Compound  Symmetry  Case  Theory  Remark  Result
α-GaN  -  (Si_Ga + N_i) complex, charge +1, Cs symmetry, local vibrational mode: the 3rd highest of 11, mainly a stretch of N-Si  r²SCAN  -  fraction of the mode's kinetic energy on one N atom 1.76 Å from the defect Si atom 0.64; kinetic energy distribution (KED) fraction for the Si atom in the defect 0.24; inclination to the c axis of the motion of the silicon atom in the defect 71 deg
3C-SiC  F-43m  C on Si's site next to N on C's site, 3C polytype, charge +1, C3v symmetry, local vibrational mode: the only one, 2-fold degenerate  r²SCAN  may lie within the host's longitudinal optical band  kinetic energy distribution (KED) fraction for the C atom in the defect 0.49; fractional contribution to the mode kinetic energy from one C neighbor 1.53 Å from the defect's C 0.11; fraction of the mode's kinetic energy on one C atom 1.54 Å from the defect C (larger fraction of 2 such atoms) 0.10; fraction of the mode's kinetic energy on a C atom 1.54 Å from the defect C (smaller fraction of 2 such atoms) 0.10
2H-WSe2  P63/mmc  Mo on W's site next to interstitial H, 2H polytype, at the measured lattice, charge 0, C2v symmetry, local vibrational mode: the 2nd highest of 3  r²SCAN  -  kinetic energy distribution (KED) fraction for the H atom in the defect 0.99; inclination to the c axis of the motion of the hydrogen atom in the defect 89 deg
A-type La2O3  -  (Si_La + H_i) complex, charge -2, C1 symmetry, local vibrational mode: the 4th highest of 5, mainly a stretch of O-Si  r²SCAN  the structure may be metastable in r2SCAN  fraction of the mode's kinetic energy on one O atom 1.71 Å from the defect Si atom 0.54; kinetic energy distribution (KED) fraction for the Si atom in the defect 0.30; kinetic energy distribution (KED) fraction for the H atom in the defect 0.04; fraction of the mode's kinetic energy on one O atom 1.72 Å from the defect Si atom 0.02; fraction of the mode's kinetic energy on one O atom 1.81 Å from the defect Si atom 0.02; inclination to the c axis of the motion of the silicon atom in the defect 44 deg